Within ωB97X-D3(BJ), gaseous SnMe2Cl2⁺ (doublet, cation of: dichlorodimethyltin) is found to have a Cl–Sn–Cl angle of 111 °.